rhombohedral In₆TeO₁₂ [R-3, no. 148] was studied in r2SCAN+rVV10, where its heat of formation equals -1.79 eV per atom.
Within r²SCAN, monoclinic La₂N₂S [C2/m, no. 12] is found to have a heat of formation of -1.77 eV per atom.
Ti8ON3 [C2/m] was studied in r²SCAN, where its heat of formation equals -1.57 eV per atom.
CsCeCuS3 [Cmcm] was studied in r2SCAN+rVV10, where its heat of formation equals -1.63 eV per atom.